Simulation summary

At the r²SCANh level, MgAlH5 in P21/c shows an average H2 desorption energy for complete release of 0.44 eV per molecule and a relative mass loss Δm/m0 on full H2 removal of 8.95 %.
At the DFT (r2SCAN) level, MgNi2H3 in I4/mmm, No. 139 shows an average H2 desorption energy for complete release of 0.47 eV per molecule and a relative mass loss Δm/m0 on full H2 removal of 2.09 %.
At the DFT (r2SCAN) level, NaCoH4 in Cmcm (remark: the crystal is unstable) shows an average H2 desorption energy for complete release of 0.24 eV per molecule.